According to r2SCAN, Sc on the Al sublattice at the Σ3 (112)[1-10] symmetric tilt GB of Cu3Au-structured Al3Sc (energetically preferred site, antisite coverage of one per 1.64 nm²) has a nearest-neighbor Sc-Al distance from the antisite atom of 2.88 angstrom, a shortest Sc-Sc bond length at the antisite atom of 2.99 angstrom, a Bader charge of the Sc antisite of 1.22 e, a Hirshfeld-partitioned magnetic moment of the antisite Sc of 0.00 Bohr magnetons and a Voronoi cell volume of the Sc antisite atom of 19.6 Å3.